Relaxed structures from a DFT study of the reaction Si-CH3 + CH3OH → Si-OCH3 + CH4 of one molecule with one Si-CH3 bond in porous organosilicate glass (SiCOH) with two methyl groups to three Si (modelled as Si27C18O45H54)

They can include metastable forms, forms that only their symmetry keeps from distorting, and reference structures, such as a clean host or a free molecule. Many lattices were held, and may come from another functional. Learned potentials proposed many of the starting structures, and made any amorphous part.

A cell of the film with the gas or its products, at a minimum along the reaction's path (19 C, 58 H, 46 O and 27 Si atoms), relaxed in r2SCAN+rVV10:
150
Lattice="13.1147 -0.3886 -0.0922 -0.3884 13.3201 0.3641 -0.1153 0.3827 12.5071" pbc="T T T"
Si 8.53 0.665 0.073
O 10.044 0.105 0.221
O 2.993 1.233 0.212
C 11.433 3.469 0.184
H 10.918 4.434 0.215
Si 10.821 12.316 0.727
H 11.061 9.899 0.767
C 10.203 10.58 0.771
O 0.831 4.992 0.948
O 7.081 12.842 0.932
O 8.363 1.975 1.015
Si 2.195 11.208 1.008
H 7.292 9.811 1.094
H 11.319 2.995 1.165
H 6.01 3.982 1.192
H 7.515 4.918 1.244
H 5.567 10.135 1.344
Si 2.211 5.719 1.388
Si 3.066 0.672 1.713
O 1.888 9.821 1.741
H 9.636 10.388 1.686
C 6.87 4.244 1.817
C 6.557 10.192 1.808
O 1.799 7.179 1.965
H 3.519 3.798 2.134
O 2.621 12.364 2.064
O 11.683 12.606 2.083
O 4.466 1.163 2.341
Si 7.803 2.746 2.326
Si 6.933 11.925 2.272
O 1.865 1.291 2.602
C 3.108 4.69 2.619
H 4.529 8.311 2.638
H 6.501 4.79 2.69
Si 2.103 8.563 2.739
H 6.563 9.539 2.685
H 3.942 5.231 3.078
O 8.329 12.048 3.09
O 6.87 1.724 3.203
O 5.747 12.514 3.227
Si 5.657 0.673 3.312
O 9.038 3.162 3.3
H 2.432 4.35 3.409
C 3.811 8.551 3.429
O 12.735 10.6 3.453
Si 11.942 12.01 3.566
H 4.085 9.527 3.846
O 0.984 8.728 3.904
O 9.826 0.765 4.024
Si 1.298 1.196 4.116
O 0.092 0.128 4.155
H 3.917 7.797 4.215
H 10.983 6.184 4.277
O 10.555 11.731 4.348
Si 9.123 12.496 4.438
Si 9.78 2.322 4.485
O 0.742 2.633 4.614
O 11.294 2.911 4.577
Si 0.198 9.936 4.634
O 5.142 0.628 4.841
H 9.629 7.042 5.035
O 2.492 0.754 5.103
H 2.467 6.107 5.07
C 10.557 6.499 5.235
O 12.085 8.916 5.37
Si 12.63 2.756 5.466
O 1.213 10.746 5.591
Si 3.877 0.278 5.801
H 10.31 5.593 5.798
H 7.091 12.353 5.781
C 8.128 12.022 5.912
H 7.886 2.064 6.014
H 8.117 10.934 6.034
C 8.894 2.487 6.092
H 2.927 4.76 6.117
C 2.502 5.769 6.11
O -0.067 4.563 6.196
Si 11.742 7.543 6.169
H 3.502 8.855 6.344
O 3.428 11.979 6.336
H 8.797 3.535 6.394
O 0.046 7.167 6.522
O 12.277 1.697 6.641
H 3.174 6.429 6.666
Si 0.81 5.771 6.827
Si 2.28 10.923 6.792
H 8.513 12.46 6.836
H 9.435 1.956 6.882
H 10.608 10.921 7.054
H 10.803 12.7 7.051
C 3.054 9.312 7.231
H 12.219 11.655 7.186
H 4.057 2.202 7.317
C 4.093 1.113 7.424
C 11.169 11.76 7.465
H 0.794 1.126 7.608
O 11.117 7.963 7.616
H 2.306 8.62 7.633
H 5.057 0.851 7.872
C -0.028 1.799 7.875
H 3.84 9.444 7.979
H 3.3 0.812 8.117
O 1.496 11.59 8.067
H 0.372 2.722 8.314
O 0.898 5.59 8.444
H 12.458 0.912 8.523
H 11.084 11.781 8.552
O -0.068 9.675 8.934
Si 11.795 8.268 9.062
H 4.782 7.311 9.377
Si 0.854 10.91 9.389
H 2.313 3.611 9.578
H 5.3 9.967 9.613
O 12.401 6.881 9.652
H 4.765 11.656 9.666
H 10.141 9.892 9.849
H 4.494 5.637 9.853
Si 0.557 6.289 9.867
H 3.733 2.629 10.002
H 8.16 0.601 10.183
C 4.643 6.649 10.239
C 10.545 8.945 10.218
O -0.041 11.974 10.21
H 9.716 8.242 10.348
O 2.067 10.394 10.311
C 4.939 10.761 10.273
C 2.899 3.21 10.409
O 1.841 7.136 10.379
H 8.737 2.25 10.462
H 7.031 1.854 10.726
O 1.268 0.898 10.772
C 8.054 1.478 10.829
H 5.569 6.659 10.823
O 0.179 5.112 10.888
H 3.317 4.051 10.973
H 5.738 10.994 10.985
H 10.992 9.124 11.2
Si 3.417 10.291 11.197
Si 3.214 7.22 11.252
Si 0.038 12.896 11.534
Si 1.897 2.184 11.552
O 3.478 8.756 11.735
O 11.671 12.9 11.93
H 10.816 3.215 11.957
O 0.696 2.99 12.276
Si -0.029 4.442 12.355
H 9.459 10.723 12.416
O 3.285 11.323 12.457
O 3.053 6.3 12.582
O 0.754 12.074 12.729

A cell of the film after the reaction, with the volatile product taken out (18 C, 54 H, 46 O and 27 Si atoms), relaxed in r2SCAN+rVV10:
145
Lattice="13.1147 -0.3886 -0.0922 -0.3884 13.3201 0.3641 -0.1153 0.3827 12.5071" pbc="T T T"
Si 8.521 0.501 0.083
O 2.96 1.298 0.165
O 10.07 0.051 0.255
C 11.433 3.456 0.469
H 10.986 4.436 0.663
Si 10.853 12.263 0.73
O 8.305 1.897 0.881
H 11.043 9.835 0.87
C 10.206 10.543 0.873
H 5.993 3.927 1.03
O 0.939 4.848 0.986
Si 2.171 11.185 0.952
H 7.503 4.854 1.061
O 7.16 12.679 1.089
Si 2.264 5.699 1.349
H 11.414 2.892 1.407
H 7.322 9.658 1.391
H 5.592 10.033 1.503
Si 3.055 0.695 1.65
C 6.854 4.197 1.649
O 1.927 9.816 1.74
H 9.668 10.412 1.816
O 1.771 7.161 1.861
C 6.547 10.085 2.035
O 2.527 12.395 1.971
O 11.764 12.598 2.045
Si 7.785 2.708 2.185
H 3.678 3.885 2.178
O 4.49 1.106 2.251
H 6.491 4.764 2.51
Si 6.943 11.825 2.458
O 1.917 1.362 2.586
C 3.238 4.788 2.616
H 4.498 8.18 2.722
Si 2.07 8.514 2.691
H 6.475 9.467 2.934
H 4.052 5.389 3.031
O 6.875 1.71 3.11
O 9.04 3.144 3.123
Si 5.654 0.678 3.284
O 5.726 12.483 3.323
H 2.583 4.466 3.432
O 8.288 11.925 3.353
C 3.741 8.453 3.464
O -0.346 10.978 3.51
Si 12.018 12.019 3.536
O 0.905 8.662 3.818
O 9.837 0.788 3.949
H 4.014 9.429 3.88
O 0.189 0.123 4.115
Si 1.331 1.256 4.089
H 11.047 6.478 4.169
H 3.777 7.713 4.27
Si 9.754 2.358 4.359
O 10.651 11.777 4.353
O 11.259 2.97 4.476
Si 9.22 12.519 4.542
O 0.702 2.673 4.556
Si 0.292 9.948 4.583
O 5.135 0.756 4.81
H 9.702 7.333 4.949
O 2.507 0.872 5.119
C 10.598 6.733 5.135
H 2.513 5.937 5.274
Si 12.567 2.762 5.394
O 1.47 10.737 5.356
O 12.272 9.04 5.507
H 10.293 5.797 5.612
Si 3.898 0.401 5.804
H 7.807 2.176 5.839
C 8.819 2.585 5.931
H 8.731 3.646 6.185
O -0.143 4.536 6.201
Si 11.797 7.64 6.188
C 8.507 12.162 6.197
C 2.456 5.675 6.335
H 7.503 12.591 6.292
H 3.713 8.973 6.381
H 8.434 11.083 6.365
O 3.463 12.108 6.377
O 12.169 1.642 6.5
H 2.878 4.671 6.452
O 0.028 7.146 6.55
Si 2.342 10.978 6.697
H 9.327 2.08 6.759
Si 0.709 5.72 6.907
H 3.081 6.377 6.895
H 9.138 12.587 6.985
C 3.158 9.41 7.217
H 4.132 2.342 7.294
H 0.668 0.985 7.402
C 4.132 1.254 7.414
H 2.409 8.682 7.548
C 12.965 1.256 7.622
O 11.131 8.024 7.625
H 5.081 0.967 7.878
O 1.354 11.559 7.869
H 3.858 9.582 8.038
H 3.321 0.987 8.101
H 0.256 2.525 8.229
H 12.324 0.709 8.317
O 0.647 5.517 8.523
O 0.022 9.59 8.979
Si 11.785 8.312 9.087
H 4.546 7.346 9.2
Si 0.87 10.923 9.277
H 2.121 3.59 9.514
H 4.373 5.673 9.737
O 12.243 6.893 9.73
H 5.379 9.892 9.662
H 10.299 10.132 9.778
H 5.035 11.623 9.823
H 3.609 2.716 9.946
Si 0.371 6.26 9.937
C 4.496 6.703 10.086
O 2.193 10.58 10.13
O -0.063 11.966 10.092
C 10.575 9.151 10.178
H 8.129 0.171 10.26
C 2.737 3.241 10.348
H 9.666 8.553 10.293
H 8.611 1.871 10.353
O 1.691 7.086 10.385
C 5.061 10.67 10.362
H 5.455 6.773 10.608
H 6.937 1.404 10.702
O 1.247 0.837 10.76
C 7.983 1.103 10.815
H 3.097 4.118 10.898
O -0.017 5.13 11.002
Si 3.431 10.315 11.14
H 5.826 10.752 11.142
Si 3.106 7.224 11.177
H 11.008 9.304 11.17
Si 1.811 2.168 11.512
Si 0.012 12.822 11.464
O 3.325 8.771 11.643
O 11.645 12.798 11.886
O 0.561 2.911 12.222
H 10.685 3.307 12.259
Si -0.085 4.387 12.447
O 3.279 11.32 12.419
O 3.058 6.296 12.512
H 9.421 10.667 12.554
O 0.723 11.945 12.625

A cell of the film after the reaction, with the volatile product taken out (18 C, 54 H, 46 O and 27 Si atoms), relaxed in r2SCAN+rVV10:
145
Lattice="13.1147 -0.3886 -0.0922 -0.3884 13.3201 0.3641 -0.1153 0.3827 12.5071" pbc="T T T"
O 9.779 -0.13 0.008
O 2.959 1.111 0.197
H 11.292 9.904 0.39
C 10.371 10.496 0.351
Si 10.743 12.299 0.44
Si 8.285 -0.081 0.647
O 0.634 5.183 0.567
Si 1.921 11.148 0.692
H 11.262 3.012 0.884
H 7.204 4.39 1.107
Si 2.062 5.74 1.107
O 7.998 1.435 1.151
H 9.736 10.191 1.19
H 5.698 3.471 1.268
O 1.54 9.701 1.274
Si 3.022 0.438 1.655
H 3.156 3.628 1.679
C 6.597 3.798 1.798
O 11.551 12.647 1.816
O 1.737 7.126 1.871
O 2.343 12.165 1.884
H 4.37 8.698 2.115
O 4.506 0.659 2.239
C 2.871 4.532 2.228
O 7.857 12.22 2.281
Si 7.553 2.356 2.413
Si 1.956 8.622 2.418
H 6.604 9.441 2.394
O 1.96 1.149 2.639
H 6.292 4.45 2.623
H 3.775 4.95 2.68
H 2.187 4.226 3.026
C 3.694 8.883 2.957
O 8.857 2.861 3.236
O 12.621 10.66 3.165
H 8.103 9.329 3.333
C 7.078 9.715 3.34
H 3.864 9.908 3.306
Si 11.792 12.049 3.294
Si 5.473 0.368 3.504
O 6.68 1.436 3.454
O 0.902 8.819 3.641
Si 7.137 11.535 3.571
O 5.641 12.171 3.742
O 13 -0.211 3.832
H 3.97 8.197 3.765
Si 1.132 1.192 4.024
H 11.068 6.46 4
O 10.408 11.735 4.054
H 6.536 9.22 4.15
O 0.577 2.69 4.295
O 11.157 3.045 4.429
Si 0.181 10.072 4.356
O 9.863 0.745 4.455
Si 9.686 2.35 4.54
H 2.465 6.247 4.779
H 9.69 7.234 4.809
O 4.681 0.555 4.89
O 7.967 11.901 4.923
C 10.63 6.697 4.975
Si 12.551 2.876 5.219
O 1.288 10.94 5.162
Si 9.47 12.483 5.164
O 2.075 0.79 5.268
O 12.17 9.1 5.259
H 10.402 5.748 5.468
H 2.868 4.811 5.725
C 2.5 5.84 5.796
O -0.084 4.701 5.852
Si 3.481 0.373 5.964
Si 11.792 7.695 5.987
C 8.829 2.834 6.097
H 8.666 3.915 6.145
H 7.851 2.344 6.158
O 0.075 7.281 6.344
O 12.261 1.851 6.441
H 3.22 6.421 6.378
H 2.259 8.511 6.405
Si 0.818 5.852 6.544
H 3.826 9.333 6.495
Si 1.944 10.902 6.649
O 2.997 12.132 6.771
C 2.816 9.3 6.916
C 10.051 12.13 6.868
H 9.419 2.538 6.971
H 11.067 12.516 7.002
H 10.072 11.05 7.05
H 3.807 2.476 7.203
C 3.8 1.409 7.446
O 11.125 8.079 7.419
H 0.532 1.099 7.57
H 9.41 12.598 7.623
C -0.076 1.998 7.707
O 0.712 11.117 7.696
H 4.77 1.16 7.889
H 0.57 2.852 7.945
H 2.884 9.027 7.973
O 0.913 5.56 8.144
H 3.028 1.238 8.203
H 12.352 1.449 8.451
H 4.686 10.328 8.918
Si 11.478 8.066 9.006
H 4.624 7.331 9.092
O 12.245 6.675 9.345
Si 0.403 10.883 9.262
O 12.458 9.307 9.37
H 2.554 3.646 9.635
H 4.324 5.661 9.591
Si 0.468 6.177 9.575
H 4.57 11.948 9.611
H 9.385 9.098 9.736
H 9.272 7.331 9.762
C 4.621 10.883 9.858
O -0.215 12.245 9.886
C 4.478 6.679 9.96
C 9.927 8.179 9.98
O 1.789 10.52 9.998
H 3.923 2.627 10.13
O 1.659 7.115 10.139
H 5.545 10.711 10.418
C 3.077 3.216 10.495
O 0.164 4.927 10.543
H 5.402 6.692 10.546
O 1.248 1.028 10.641
Si 3.16 10.379 10.85
H 6.95 0.484 11.03
Si 3.053 7.268 10.968
H 3.473 4.037 11.102
H 10.138 8.183 11.054
O 3.275 8.835 11.343
Si -0.1 13.072 11.269
Si 1.958 2.198 11.534
H 10.88 2.916 11.711
O 11.554 13.152 11.682
H 9.731 10.634 11.929
H 6.759 12.117 11.887
Si -0.078 4.427 12.08
H 10.665 4.61 12.197
O 3.045 11.35 12.161
O 0.804 3.07 12.26
O 2.941 6.417 12.348
C 6.541 13.125 12.253
C 11.272 3.713 12.351
O 0.52 12.118 12.422
H 5.524 13.121 12.661

A cell of the film after the gas was taken out (18 C, 54 H, 45 O and 27 Si atoms), relaxed in r2SCAN+rVV10:
144
Lattice="13.1147 -0.3886 -0.0922 -0.3884 13.3201 0.3641 -0.1153 0.3827 12.5071" pbc="T T T"
O 3.113 1.079 0.093
C 10.514 10.397 0.277
H 11.452 9.84 0.376
Si 10.816 12.214 0.364
Si 8.349 -0.226 0.567
O 0.826 5.157 0.551
Si 2.033 11.114 0.6
H 11.452 2.988 0.908
O 8.029 1.304 1.019
Si 2.263 5.724 1.056
H 9.844 10.077 1.083
O 1.676 9.666 1.197
H 8.004 4.365 1.348
H 6.324 3.813 1.459
Si 3.13 0.412 1.557
H 3.409 3.628 1.589
O 1.955 7.107 1.833
O 2.478 12.133 1.781
O 11.553 12.601 1.769
C 7.281 3.85 1.988
O 4.58 0.649 2.213
C 3.118 4.521 2.152
H 4.481 8.834 2.216
O 8.002 12.144 2.256
Si 7.864 2.157 2.392
Si 2.063 8.615 2.378
H 6.749 9.367 2.427
O 2.008 1.116 2.479
H 4.023 4.954 2.59
H 7.145 4.447 2.896
H 2.456 4.199 2.962
C 3.751 8.96 3.022
O 12.652 10.638 3.122
O 9.284 2.182 3.181
Si 11.836 12.036 3.25
Si 5.586 0.342 3.442
O 6.8 1.4 3.378
H 8.22 9.288 3.408
C 7.195 9.674 3.376
H 3.844 9.984 3.399
O 0.924 8.782 3.529
Si 7.247 11.502 3.547
O 5.747 12.145 3.646
O 13.075 -0.214 3.744
H 4.023 8.27 3.829
Si 1.238 1.157 3.896
H 11.325 6.419 3.867
O 10.473 11.756 4.057
O 0.719 2.652 4.232
H 6.63 9.205 4.187
Si 0.232 10.031 4.283
Si 9.869 2.096 4.699
O 11.307 2.845 4.688
H 9.881 7.086 4.657
H 2.702 6.214 4.812
C 10.842 6.59 4.834
O 4.844 0.526 4.857
O 8.032 11.917 4.911
O 10.111 0.551 5.131
O 2.218 0.694 5.085
O 1.361 10.877 5.08
O 12.24 9.055 5.208
Si 12.806 2.806 5.3
H 10.653 5.61 5.282
Si 9.571 12.267 5.317
H 8.559 3.96 5.625
O 0.089 4.729 5.72
H 3.058 4.797 5.802
C 2.686 5.827 5.838
Si 3.588 0.311 5.859
H 7.746 2.407 5.886
C 8.719 2.909 5.888
Si 11.92 7.618 5.906
H 2.43 8.485 6.215
O 0.239 7.281 6.295
H 3.379 6.417 6.443
Si 0.967 5.841 6.5
H 12.704 0.712 6.615
H 3.952 9.318 6.565
Si 2.036 10.853 6.561
O 3.115 12.063 6.644
C 12.914 1.766 6.822
C 2.896 9.246 6.844
H 9.984 10.342 6.785
H 9.117 2.875 6.908
C 10.074 11.429 6.871
H 3.768 2.41 7.136
H 11.124 11.651 7.095
O 11.193 7.939 7.325
C 3.798 1.34 7.365
H 0.797 2.217 7.361
H 12.198 2.11 7.576
O 0.824 11.115 7.621
H 9.471 11.767 7.721
H 4.758 1.129 7.848
H 2.827 8.904 7.881
H 3.002 1.124 8.086
O 0.979 5.511 8.097
H 4.739 10.263 8.79
Si 11.549 8.014 8.912
H 4.754 7.302 8.993
O 12.471 9.312 9.215
Si 0.467 10.851 9.173
O 12.371 6.676 9.315
H 4.471 11.921 9.332
H 2.611 3.589 9.524
H 4.443 5.63 9.481
Si 0.58 6.155 9.529
H 9.428 9.01 9.621
H 9.357 7.241 9.669
C 4.627 10.893 9.676
O -0.122 12.214 9.82
C 4.609 6.643 9.857
C 9.991 8.108 9.879
O 1.815 10.414 9.938
H 3.998 2.579 9.986
O 1.799 7.081 10.057
H 5.566 10.864 10.235
C 3.163 3.17 10.371
H 5.539 6.642 10.434
O 0.277 4.931 10.528
O 1.334 0.991 10.593
Si 3.228 10.343 10.731
Si 3.196 7.24 10.877
H 6.922 0.197 10.994
H 3.578 3.998 10.957
H 10.197 8.129 10.953
O 3.422 8.811 11.234
Si -0.012 13.033 11.209
Si 2.077 2.163 11.452
O 11.639 13.096 11.63
H 11.013 2.947 11.729
H 9.936 10.509 11.83
H 6.795 11.866 11.939
O 3.129 11.324 12.035
Si 0.081 4.417 12.065
O 0.951 3.05 12.207
H 10.843 4.631 12.268
O 3.101 6.405 12.267
C 6.567 12.889 12.254
O 9.704 0.113 12.386
C 11.437 3.718 12.38
O 0.609 12.076 12.361
H 5.569 12.887 12.704

A cell of the film with the gas or its products, at a minimum along the reaction's path (19 C, 58 H, 46 O and 27 Si atoms), relaxed in r2SCAN+rVV10:
150
Lattice="13.2797 -0.2623 0.3669 -0.2554 13.3476 0.0317 0.3638 0.0324 12.6453" pbc="T T T"
O 10.266 1.719 0.34
O 8.302 3.471 0.426
O 3.457 0.503 0.507
O 5.123 9.06 0.498
O 6.832 11.026 0.517
O 4.25 6.602 0.573
Si 3.793 8.148 0.641
Si 12.008 4.829 0.926
Si 7.519 12.375 1.046
O 11.733 8.518 1.089
Si 12.197 12.469 1.053
Si 9.593 2.896 1.215
H 1.478 2.605 1.295
O 10.665 4.067 1.435
O 6.046 2.589 1.462
O 6.635 0.032 1.57
H 12.612 1.457 1.713
H 3.03 3.343 1.694
H 0.65 6.127 1.663
O 12.142 11.035 1.793
Si 3.12 0.936 2.033
C 2.307 2.581 2.008
O 3.055 8.392 2.046
O 0.645 9.414 2.003
C 12.458 0.503 2.228
Si 12.357 9.498 2.21
O 8.562 12.024 2.225
Si 6.044 1.283 2.41
C 13.016 5.361 2.367
O 9.163 2.297 2.643
H 0.032 4.766 2.612
H 11.487 0.553 2.732
O 1.974 13.15 2.808
O 4.532 0.989 2.864
Si 1.954 9.184 2.936
H 13.239 0.37 2.979
H 1.927 2.86 2.995
H 12.453 6.059 2.996
O 2.587 10.628 3.338
O 11.6 9.218 3.61
O 6.921 1.524 3.747
Si 8.652 12.026 3.857
Si 8.527 1.696 4.01
Si 2.098 12.032 3.99
H 1.156 7.22 4.177
H 6.235 11.872 4.233
O 9.157 0.224 4.291
O 9.948 11.166 4.275
C 1.543 8.209 4.44
H 6.993 10.283 4.361
C 7.117 11.343 4.607
O 0.598 11.827 4.578
H 8.997 8.179 4.75
Si 10.759 9.875 4.835
H 11.68 0.036 4.884
H 0.779 8.728 5.03
H 4.296 12.527 4.968
H 2.427 8.073 5.071
H 8.469 3.819 5.218
C 3.263 12.54 5.321
C 8.844 2.812 5.425
C 9.639 8.595 5.533
H 3.306 0.206 5.641
H 9.918 2.882 5.625
H 7.133 11.446 5.697
C 12.08 -0.058 5.894
H 10.218 7.771 5.963
O 11.784 10.414 5.983
H 12.72 0.809 6.094
Si 12.758 11.715 6.112
H 3.178 11.857 6.173
H 8.354 2.438 6.329
H 8.997 9.002 6.319
H 11.237 -0.029 6.592
O 0.215 11.914 7.203
H 1.956 1.363 7.36
H 11.666 2.944 7.833
H 10.245 1.893 7.913
H 3.075 3.914 7.975
H 3.03 0.184 8.138
H 5.943 1.058 8.119
C 2.082 0.719 8.237
H 9.27 10.457 8.186
H 4.518 4.817 8.448
H 6.991 2.441 8.477
C 10.954 2.471 8.515
Si 0.401 12.921 8.467
H 0.361 4.809 8.562
C 3.493 4.571 8.746
H 2.914 5.499 8.746
O 8.99 12.406 8.711
O 12.557 0.164 8.937
H 7.503 0.793 8.903
C 6.645 1.471 8.851
H 1.243 9.115 8.868
C 9.626 11.154 8.948
H 10.719 11.228 8.867
H 10.393 3.257 9.03
H 2.157 1.356 9.124
H 2.484 7.869 9.105
H 2.923 9.583 9.14
C 2.15 8.861 9.427
H 9.288 13.003 9.418
Si 11.777 1.347 9.712
O 0.585 12.011 9.801
C 13.332 4.805 9.947
H 12.265 5.05 9.928
H 0.589 5.973 9.884
H 6.337 5.979 9.887
H 9.372 10.751 9.938
H 11.456 7.788 10.092
H 5.335 9.915 10.084
H 5.167 7.286 10.156
H 6.498 11.253 10.177
O 4.398 2.414 10.339
Si 3.464 3.736 10.393
H 7.037 9.591 10.441
Si 5.835 1.667 10.485
O 10.599 0.643 10.616
C 5.917 6.654 10.641
C 6.214 10.291 10.617
O 12.819 2.1 10.702
O 1.954 3.281 10.778
Si 0.38 3.688 10.764
H 11.681 9.402 10.79
H 6.729 7.296 10.995
C 11.351 8.379 11.007
O 2.838 12.54 11.037
O 5.526 0.213 11.151
Si 1.839 8.917 11.243
Si 1.34 11.953 11.227
H 10.29 8.42 11.271
O 6.811 2.516 11.476
O 4.023 4.712 11.562
O 0.649 7.894 11.661
O 1.378 10.41 11.699
O 3.19 8.503 12.028
Si 4.071 12.884 12.031
Si 5.225 5.689 12.051
Si 10.426 0.356 12.205
Si 12.334 7.672 12.39
Si 5.872 10.489 12.414
O 0.59 12.817 12.361
O 8.678 13.126 12.473
O 13.225 3.836 12.638
O 6.426 4.818 12.708
O 11.893 6.134 12.675
O 4.624 11.508 12.669
O 11.258 12.623 12.719
Si 7.076 3.354 12.832

A cell of the film with the gas or its products, at a minimum along the reaction's path (19 C, 58 H, 46 O and 27 Si atoms), relaxed in r2SCAN+rVV10:
150
Lattice="13.2797 -0.2623 0.3669 -0.2554 13.3476 0.0317 0.3638 0.0324 12.6453" pbc="T T T"
Si 6.753 3.142 0.218
O 3.42 0.32 0.398
O 10.208 1.386 0.355
O 8.341 3.232 0.482
O 4.322 6.36 0.554
O 5.111 8.855 0.626
Si 3.812 7.888 0.659
O 6.812 10.835 0.701
Si 12.1 4.464 0.947
Si 12.168 12.151 0.905
Si 7.504 12.255 0.997
O 11.757 8.128 1.089
Si 9.618 2.596 1.238
H 1.374 2.34 1.287
O 6.612 -0.021 1.358
O 10.75 3.71 1.447
O 6.022 2.527 1.528
H 12.587 1.117 1.638
O 12.076 10.697 1.603
H 2.914 3.107 1.673
H 0.722 5.78 1.704
Si 3.081 0.698 1.939
C 2.219 2.315 1.978
O 2.987 8.057 2.026
O 0.616 9.184 2
C 12.44 0.147 2.121
Si 12.325 9.207 2.146
O 8.565 12.107 2.208
Si 6.005 1.122 2.329
C 13.074 5.034 2.397
H 11.473 0.177 2.635
O 9.175 2.035 2.68
H 0.062 4.461 2.684
O 1.991 12.853 2.685
O 4.497 0.778 2.756
H 13.229 -0.011 2.859
Si 1.93 8.915 2.913
H 1.856 2.552 2.984
H 12.497 5.76 2.981
O 2.626 10.343 3.272
O 11.532 9.013 3.543
O 6.877 1.21 3.682
Si 8.65 11.919 3.83
Si 2.129 11.762 3.889
Si 8.449 1.496 4.022
H 7.007 10.106 4.046
H 6.234 11.689 4.145
H 1.082 7.006 4.203
O 9.961 11.045 4.167
O 9.111 0.066 4.445
C 1.504 7.987 4.442
C 7.114 11.117 4.454
O 0.63 11.552 4.479
H 11.802 -0.096 4.814
H 8.855 8.138 4.768
Si 10.724 9.731 4.754
H 4.31 12.351 4.862
H 7.848 3.587 5.043
H 0.763 8.542 5.029
H 2.389 7.832 5.068
C 3.277 12.317 5.215
C 8.524 2.775 5.331
H 9.524 3.198 5.438
H 3.275 -0.026 5.533
C 9.561 8.525 5.508
H 7.103 11.052 5.546
C 11.96 13.122 5.846
H 10.116 7.676 5.919
O 11.768 10.254 5.89
H 12.901 0.606 6.016
Si 12.809 11.499 6.019
H 3.22 11.633 6.068
H 8.193 2.389 6.298
H 8.992 8.979 6.325
H 11.39 -0.157 6.527
H 10.901 2.168 6.806
O 0.263 11.665 7.106
H 1.906 1.156 7.362
C 10.471 2.225 7.809
H 9.894 3.148 7.904
H 9.797 1.373 7.952
H 3.089 3.694 7.986
H 2.779 13.311 8.07
C 2.079 0.469 8.199
H 6.369 0.637 8.213
H 4.514 4.633 8.436
Si 0.437 12.618 8.411
H 7.233 2.147 8.571
H 0.422 4.405 8.615
O 11.517 2.248 8.768
C 3.507 4.349 8.758
H 2.897 5.254 8.794
H 1.27 8.74 8.856
O 12.566 -0.199 8.966
C 6.928 1.179 8.982
H 2.171 1.061 9.115
H 2.513 7.499 9.108
H 2.953 9.213 9.1
H 7.837 0.613 9.217
H 9.694 5.315 9.432
C 2.183 8.498 9.411
O 0.684 11.65 9.691
Si 11.925 1.046 9.768
H 6.309 5.83 9.801
H 0.672 5.584 9.929
C 13.417 4.412 10.003
H 12.347 4.636 10.001
H 8.378 4.297 10.08
H 5.076 7.063 10.127
H 11.623 7.39 10.065
O 4.543 2.186 10.222
H 5.486 9.636 10.2
C 9.382 4.683 10.267
H 6.546 11.053 10.337
Si 3.565 3.47 10.38
H 10.071 3.842 10.367
O 10.604 0.5 10.547
Si 5.937 1.406 10.51
C 5.883 6.477 10.576
H 7.193 9.436 10.637
O 13.005 1.669 10.796
O 2.094 2.955 10.83
Si 0.506 3.311 10.822
H 11.738 9.012 10.774
C 6.314 10.073 10.767
H 6.671 7.166 10.893
C 11.452 7.973 10.975
O 2.878 12.223 10.993
O 5.543 -0.053 11.114
Si 1.379 11.627 11.148
H 9.381 5.262 11.191
H 10.379 7.958 11.191
Si 1.894 8.599 11.227
O 6.829 2.243 11.579
O 4.142 4.427 11.559
O 1.409 10.093 11.648
O 0.738 7.561 11.702
Si 5.299 5.476 12.008
O 3.271 8.252 12.003
Si 4.078 12.639 11.998
Si 10.397 0.091 12.1
O 0.58 12.502 12.239
O 8.656 12.82 12.328
Si 12.412 7.297 12.389
Si 5.886 10.278 12.547
O 6.563 4.661 12.619
O 11.244 12.345 12.559
O 13.338 3.455 12.696
O 11.999 5.751 12.665
O 4.632 11.307 12.725
